According to r²SCAN, a (001) film of Pd4Ni (about 9 Å thick ({100} on the underlying cubic axes), with Pt for the outermost Pd) has a work function of 5.80 eV. At the v2-sregTM level, Sr2PtSn6 (10-10) (P-3m1, no. 164) (11.6 Å film) shows a work function of 3.22 eV. At the LDA level, Zr2GaC (11-20) (R-3m, no. 166) (4.9 Å film) shows a work function of 3.65 eV. According to LDA, a (100)-oriented film of La3GeN (about 10 Å thick (on the ordered crystal's own axes)) has a work function of 2.27 eV. At the r²SCAN level, ZrCoNiSn (1 1 0) (F-43m, no. 216) (4.4 Å film) shows a work function of 3.88 eV. At the PBEsol level, Pd2P (1 1 0) (Cmc21, no. 36) (7.9 Å film) (remark: doubtful: the cells may differ in a second way, such as a distortion that only some of them made, so their differences needn't come from the stated change) shows a work function of 4.83 eV. At the r2SCAN+SOC level, Ta4Al5 (1 1 0) (I4/mmm, no. 139) (12.5 Å film) shows a work function of 4.53 eV. According to r²SCAN, the (110) surface of ZrNbN (P4/nmm) (9.3 Å film) has a work function of 3.73 eV. According to HSE06, a (0001)-oriented film of NbRu3 (about 9 Å thick, with Pt for the outermost Ru) has a work function of 5.23 eV. According to PBEsol, LaY4Au5 (1 1 0) (P4/mmm, no. 123) (7.5 Å film) has a work function of 3.26 eV. At the HSE06 level, a (100)-oriented film of NbPt3 (about 9 Å thick) shows a work function of 5.00 eV. At the WC level, FeAsTe (0 0 1) (P21/c, no. 14) (11.2 Å film) shows a work function of 4.60 eV. At the r²SCAN level, Ca4PdAu2Ag (11-20) (R-3m, no. 166) (10.1 Å film) shows a work function of 2.79 eV. According to SOGGA, a (0001)-oriented film of Mg2Sc3Pd4 (about 9 Å thick (on the ordered crystal's own axes)) has a work function of 2.75 eV. According to r²SCAN, a (100) film of Ag8Ge (about 9 Å thick, with Zn for the outermost Ag) (remark: doubtful) has a work function of 4.06 eV. At the HSE06+D3(BJ) level, an ultrathin sheet of NbFeSe2 (P21/c, no. 14) (1 layer) shows a work function of 4.76 eV. According to r²SCAN, Nb2Ni2GeSi (0 1 0) (Pmc21, no. 26) (21.3 Å film) has a work function of 4.15 eV. At the PBEsol level, CaNi2 (10-10) (P63/mmc, no. 194) (8.6 Å film) shows a work function of 2.86 eV. At the r2SCAN+rVV10 level, Ti2Ni3Si4 (1 1 0) (Cmce, no. 64) (4.7 Å film) shows a work function of 4.78 eV. At the HSE06 level, a (100) film of LaZn2GaAl (about 10 Å thick ({100} on the underlying tetragonal axes), with In for the outermost Al) shows a work function of 4.04 eV. At the PBEsol level, TiNb2Ga4 (1 0 1) (I4/mmm, no. 139) (4.2 Å film) shows a work function of 4.52 eV. At the PBEsol level, Nb6WMo5 (0 0 1) (Immm, no. 71) (6.8 Å film) shows a work function of 4.64 eV. According to r2SCAN+SOC, SrCu (11-20) (R-3m, no. 166) (6.4 Å film) has a work function of 2.87 eV. At the rev-vdW-DF2 level, an ultrathin sheet of TiSn2TaS8 (P2/m, no. 10) (3 layers) (remark: doubtful) shows a work function of 5.94 eV.